- GeSiO4 (space group P21/c), -1% uniaxial strain along [001]: PBE electron effective mass 0.34 electron masses
- Hf3ZrO8 (space group I-42m), -2% uniaxial strain along [001]: PBEsol electron effective mass 0.75 electron masses